* gaseous SnMe3(NiPr2), name: (diisopropylamido)trimethyltin: ωB97M-V//ωB97X-D3(BJ) (remark: not checked against measurements; the ion is at best metastable) adiabatic electron affinity (AEA) -0.56 eV, anion VDE 0.99 eV
* gaseous AsMe(SiMe3), name: methyl(trimethylsilyl)arsenic: ωB97M-V//ωB97X-D3(BJ) (remark: not checked against measurements) adiabatic electron affinity (AEA) 1.27 eV